{"compound": "diamond-cubic Ge", "space_group": "Fd-3m", "system": "(001) surface, 21.3 Å film, hydrogen-capped", "method": "PBE+D3(BJ)", "E_vac − E_VBM [eV]": 4.38}
{"compound": "S1 Se1 Ta1", "system": "nanosheet", "method": "LDA", "remark": "doubtful: the cell and its end members may not have kept one structure", "enthalpy of mixing from the two-dimensional end members TaS₂ and TaSe₂ of the same structure type [meV atom⁻¹]": -6.449}